Calculated properties

Calculations on O interstitial in amorphous InGaZnO₄ (cooling rate 270 K/ps) (at a site where it rests at charge 0 as a peroxide ion, with O bonded to Ga at 2.05 Å, and O bonded to Zn at 1.98 Å, In at 2.28 Å, In at 2.29 Å) with HISS (remark: a learned potential made the glass; not checked against measurements, and a related check on crystals missed; a single hole may be bound too weakly; one site in one model; includes a lasting rearrangement of the glass; a lower form of another sort isn't counted) yield a transition level below conduction band (0/-1) of 1.36 eV, a transition level below conduction band (-1/-2) of 2.05 eV, a transition level above valence band (0/-1) of 2.06 eV and a transition level above valence band (-1/-2) of 1.37 eV.